Q: What does rev-vdW-DF2 give for SiHCl3* on iPr-amd-precovered Si-terminated CoSi2(111) (1.3 iPr-amd per nm²) (1.49 nm² cell, iPr-amd: N,N'-diisopropylacetamidinate)?
A: The q_Bader(ads) is -0.03 e, the work function shift upon adsorption is 0.10 eV and the ω_max of the adsorbate (harmonic) is 2224 cm⁻¹.

Task: estimate the rev-vdW-DF2 result for Ru(cyclo[CH2CHCHCHCHCH]) adsorbed on Ru(10-15) precovered with 13.3 O per nm² (1.35 nm² cell) (remark: the search may have missed a lower arrangement of the layer).
Answer: q_Bader(ads) 1.23 e, work function shift upon adsorption -1.54 eV and ω_max of the adsorbate (harmonic) 3107 cm⁻¹

Task: estimate the rev-vdW-DF2 result for acac adsorbed on Ir(100) (acac: acetylacetonate).
Answer: q_Bader(ads) -0.69 e, ΔΦ upon adsorption (1 adsorbate per 1.19 nm²) -0.70 eV and ω_max of the adsorbate (harmonic) 3072 cm⁻¹

Task: estimate the rev-vdW-DF2 result for Al(CH3)3* on O-precovered Mo(110), 10.7 O nm⁻² (1.12 nm² surface supercell) (remark: an adsorbed state may be short-lived; it may split as it lands; the layer has a lower arrangement that the search missed).
Answer: q_Bader(ads) 0.31 e, work function shift upon adsorption -0.60 eV and ω_max of the adsorbate (harmonic) 3010 cm⁻¹

Q: What does rev-vdW-DF2 give for atomic Si adsorbed on Si-terminated Mo3Si(110) precovered with 14.8 Si per nm² (1.35 nm² surface supercell) (remark: the layer has a lower arrangement that the search missed)?
A: The q_Bader(ads) is 0.10 e, the work function shift upon adsorption is 0.03 eV and the ω_max of the adsorbate (harmonic) is 267 cm⁻¹.

Task: estimate the rev-vdW-DF2 result for Ni(Me-amd)2 adsorbed on Ni/Si-terminated NiSi(111) precovered with 2.6 H per nm² (1.54 nm² cell, Me-amd: N,N'-dimethylacetamidinate).
Answer: q_Bader(ads) -1.34 e, work function shift upon adsorption -1.51 eV and ω_max of the adsorbate (harmonic) 3066 cm⁻¹